A Sn substitutional on Al (Sn_Al) (site 3 of 3) in tetragonal Al3Ag4 in I4mm, #107 (1 in 15) was studied in r²SCAN, where its DOS near EF (about ±0.4 eV) equals 0.324 states/eV per atom. monoclinic ZnMgSSe in Pm, #6 was studied in HSE06, where its E_form equals -1.18 eV per atom. Within HSE06, trigonal VLaN2(10-10) surface in P3_121, #152 (11.2 Å film) (remark: doubtful) is found to have a work function Φ of 2.99 eV. The (110) surface of La2IrPd in P4/mmm (10.1 Å film) was studied in HSE06 (remark: doubtful: it includes the strain energy of another functional's geometry), where its surface energy σ equals 0.74 J m⁻². Sr3PdSn3Bi2 in P31m was studied in LDA, where its DOS near EF (about ±0.4 eV) equals 0.471 states/eV per atom. Within r²SCAN, Co2Al3Ga in Pn-3m is found to have a mean atomic volume of 14.7 Å³ per atom. tetragonal AlZn2Mg2(100) surface in P4/mbm, #127 (6.6 Å film) was studied in HSEsol, where its work function Φ equals 3.75 eV. Within PET-OMat-S (machine-learned potential), a neutral Te-on-Se antisite in Ge6S3SeTe2 in Pm (48-atom cell, from the pure elements) is found to have a formation energy E_f of 0.36 eV.